First-principles data

Crystal	Space group	Theory	Result
TlPdF4	C2/c	HSE06	maximum absolute local magnetic moment on Pd (atomic-sphere integration) 0.61 μ_B
monoclinic C₂H₆NiO₆	#14	HSE06	calculated band-gap energy 6.0 eV
triclinic MnMoF₆	#2	r²SCAN+U	average spin moment per Mn atom including induced moments 5 μ_B; average spin moment per Mo atom including induced moments 2 μ_B
tetragonal La₂Ni₃CuSn₄	#115	r2SCAN	maximum ρλ over the transport axes 19.4 ×10⁻¹⁶ Ω m²
K2BaPbF6	P21/c	r2SCAN	energy above the ground-state hull 67 meV per atom; energy of cohesion 4.31 eV/atom; crystal density 4.35 g/cm^3; formation enthalpy with spin-orbit coupling -3.094 eV/atom
triclinic C₂₀H₃₀N₈O₈	#2	r²SCAN+rVV10	electron effective mass m_n* (density of states) 13 m0; conduction-band effective DOS at 300 K 1.1e+21 cm⁻³; energy offset of the second conduction band from the first 0.00 eV; hole mass 2.8 m0; density of states effective mass of holes 4.2 m0; hole effective density of states (Nv) at 300 K 2.2e+20 cm⁻³
orthorhombic Cs₂PbFeCl₆	#71	r²SCAN+U+rVV10	Fe-site μ_spin magnitude (incl. SOC) 3.59 μ_B
rhombohedral Cs₄La₃PuS₈	#166	r²SCAN+rVV10 shifted to the HSE06 gap	calculated offset of the absorption onset above the band gap 0.33 eV; direct optical absorption onset E_onset at 10 μm⁻¹ 4.55 eV; 589 nm absorption coefficient due to k-conserving transitions 0.00 per μm; theoretical maximum power conversion efficiency of a 0.5 μm thick solar cell from direct absorption 5.8 %
cubic NbVMn₄	#216	r2SCAN	ΔE_f 0.0 eV/atom
trigonal CaSnRuO₆	#163	r2SCAN	calculated band gap in the semiconducting spin channel 1.19 eV
orthorhombic La₃Co₄	#71	r2SCAN	elastic stiffness C11 102 GPa; elastic stiffness C12 40.9 GPa; elastic stiffness C13 51.7 GPa; elastic stiffness C22 97.6 GPa; elastic stiffness C23 51.0 GPa; elastic stiffness C33 59.1 GPa
rhombohedral MgIn(BO₃)₂	#148	r2SCAN	maximum ρλ over the transport axes 165 ×10⁻¹⁶ Ω m²; current spin polarization -100 %